{"formula": "monoclinic V6O13", "sg": "C2/m", "xc": "r²SCAN", "width of the hyperbolic range of photon energy [eV]": 0.37, "chroma C*": 9, "lightness L*": 48, "redness a*": 8, "yellowness b*": -6, "least plasma energy over polarisations [eV]": 0.27}
{"formula": "Nb2AuAl3", "sg": "P63/mmc", "xc": "r²SCAN", "width of the hyperbolic range of photon energy [eV]": 0.00, "chroma C*": 2, "lightness L*": 79, "redness a*": -1, "yellowness b*": 2, "least plasma energy over polarisations [eV]": 1.93}
{"formula": "orthorhombic Zr2Ni2Cu", "sg": "Immm", "xc": "r²SCAN", "width of the hyperbolic range of photon energy [eV]": 0.00, "chroma C*": 0.0, "lightness L*": 79.4, "redness a*": 0.00, "yellowness b*": 0.0, "least plasma energy over polarisations [eV]": 3.12}
{"formula": "tetragonal Pt5CdP", "sg": "P4/mmm", "xc": "r²SCAN", "width of the hyperbolic range of photon energy [eV]": 0.00, "chroma C*": 2, "lightness L*": 83, "redness a*": -1, "yellowness b*": 1, "least plasma energy over polarisations [eV]": 4.29}
{"formula": "monoclinic La3Pd7Ge4", "sg": "C2/m", "xc": "r²SCAN", "width of the hyperbolic range of photon energy [eV]": 0.00, "chroma C*": 3, "lightness L*": 76, "redness a*": -2, "yellowness b*": 2, "least plasma energy over polarisations [eV]": 2.33}
{"formula": "monoclinic RhIr2Te6", "sg": "C2/m", "xc": "r²SCAN", "width of the hyperbolic range of photon energy [eV]": 0.05, "chroma C*": 3, "lightness L*": 76, "redness a*": 0.00, "yellowness b*": -3, "least plasma energy over polarisations [eV]": 1.32}
{"formula": "orthorhombic La2In3Bi3", "sg": "Pmmm", "xc": "r²SCAN+rVV10", "width of the hyperbolic range of photon energy [eV]": 0.00, "chroma C*": 4, "lightness L*": 84, "redness a*": 2, "yellowness b*": 4, "least plasma energy over polarisations [eV]": 3.74}
{"formula": "orthorhombic Nb3MoSe2S6", "sg": "Imm2", "xc": "r²SCAN", "width of the hyperbolic range of photon energy [eV]": 0.00, "chroma C*": 6, "lightness L*": 65, "redness a*": -1, "yellowness b*": -6, "least plasma energy over polarisations [eV]": 0.75}
{"formula": "tetragonal RbRhBi3", "sg": "I4mm", "xc": "r²SCAN+rVV10", "width of the hyperbolic range of photon energy [eV]": 0.00, "chroma C*": 3, "lightness L*": 76, "redness a*": 3, "yellowness b*": 1, "least plasma energy over polarisations [eV]": 2.71}
{"formula": "SrCoGa4", "sg": "Pmma", "xc": "r²SCAN", "width of the hyperbolic range of photon energy [eV]": 0.00, "chroma C*": 1, "lightness L*": 79.8, "redness a*": 0.00, "yellowness b*": 0.0, "least plasma energy over polarisations [eV]": 3.20}
{"formula": "tetragonal Ag2AuIn", "sg": "I4/mmm", "xc": "r²SCAN", "width of the hyperbolic range of photon energy [eV]": 0.00, "chroma C*": 2, "lightness L*": 93, "redness a*": -2, "yellowness b*": 0.0, "least plasma energy over polarisations [eV]": 7.39}
{"formula": "Zr2S3", "sg": "C2/m", "xc": "r²SCAN", "width of the hyperbolic range of photon energy [eV]": 0.11, "chroma C*": 22, "lightness L*": 59.6, "redness a*": 16, "yellowness b*": 15, "least plasma energy over polarisations [eV]": 3.13}
{"formula": "tetragonal Tc2Al", "sg": "I4/mmm", "xc": "r²SCAN", "width of the hyperbolic range of photon energy [eV]": 0.00, "chroma C*": 9, "lightness L*": 79, "redness a*": 4, "yellowness b*": -8, "least plasma energy over polarisations [eV]": 4.37}
{"formula": "orthorhombic TiS5", "sg": "Cmcm", "xc": "r²SCAN+D4", "width of the hyperbolic range of photon energy [eV]": 0.00, "chroma C*": 5, "lightness L*": 69, "redness a*": -5, "yellowness b*": 1, "share of sunlight that a flat surface absorbs [%]": 61}
{"formula": "orthorhombic Ca3ZnAl", "sg": "Cmcm", "xc": "r²SCAN", "width of the hyperbolic range of photon energy [eV]": 0.00, "chroma C*": 4, "lightness L*": 84, "redness a*": 2, "yellowness b*": 4, "least plasma energy over polarisations [eV]": 2.69}
{"formula": "LaPt4Ge12", "sg": "Im-3", "xc": "r²SCAN", "width of the hyperbolic range of photon energy [eV]": 0.00, "chroma C*": 5, "lightness L*": 75, "redness a*": 0.00, "yellowness b*": -5, "least plasma energy over polarisations [eV]": 3.57}
{"formula": "monoclinic Cu3AsSe2S2", "sg": "C2", "xc": "r²SCAN", "width of the hyperbolic range of photon energy [eV]": 0.00, "chroma C*": 5, "lightness L*": 63, "redness a*": 1, "yellowness b*": -5, "share of sunlight that a flat surface absorbs [%]": 66}
{"formula": "rhombohedral Sb8S3", "sg": "R-3m", "xc": "r²SCAN+rVV10", "width of the hyperbolic range of photon energy [eV]": 0.00, "chroma C*": 2, "lightness L*": 81, "redness a*": -2, "yellowness b*": -1, "share of sunlight that a flat surface absorbs [%]": 45}
{"formula": "tetragonal TcZnSn4", "sg": "I4/mcm", "xc": "r²SCAN", "width of the hyperbolic range of photon energy [eV]": 0.00, "chroma C*": 2, "lightness L*": 79.7, "redness a*": -2, "yellowness b*": 1, "least plasma energy over polarisations [eV]": 1.87}
{"formula": "Pa2Co6B", "sg": "Fm-3m", "xc": "r²SCAN", "width of the hyperbolic range of photon energy [eV]": 0.00, "chroma C*": 2, "lightness L*": 77.5, "redness a*": 2, "yellowness b*": -2, "least plasma energy over polarisations [eV]": 2.99}
{"formula": "β-WB", "xc": "r²SCAN", "width of the hyperbolic range of photon energy [eV]": 0.00, "chroma C*": 4, "lightness L*": 82, "redness a*": 3, "yellowness b*": 2, "least plasma energy over polarisations [eV]": 6.65}
{"formula": "orthorhombic ZnGaSnSb3", "sg": "Imm2", "xc": "r²SCAN", "width of the hyperbolic range of photon energy [eV]": 0.00, "chroma C*": 4, "lightness L*": 70, "redness a*": 1, "yellowness b*": -4, "share of sunlight that a flat surface absorbs [%]": 57}
{"formula": "orthorhombic Zr3S4", "sg": "Cmmm", "xc": "r²SCAN", "width of the hyperbolic range of photon energy [eV]": 0.00, "chroma C*": 46, "lightness L*": 79, "redness a*": -1, "yellowness b*": 46, "least plasma energy over polarisations [eV]": 4.58}
{"formula": "hexagonal MoN", "sg": "P63/mmc", "xc": "r²SCAN", "width of the hyperbolic range of photon energy [eV]": 0.00, "chroma C*": 24, "lightness L*": 82, "redness a*": 3, "yellowness b*": 24, "least plasma energy over polarisations [eV]": 3.49}